Computed values

trigonal SnAl₂ (space group P3̄m1, trigonal), on the lattice of GaAl2; PBE (remark: without LO-TO splitting); highest-frequency Γ mode without LO–TO splitting: 348 cm⁻¹
trigonal Ga₂PAs (space group P3m1, trigonal); PET-OMAD-S (machine-learned potential) (remark: without LO-TO splitting); highest-frequency Γ mode without LO–TO splitting: 337 cm⁻¹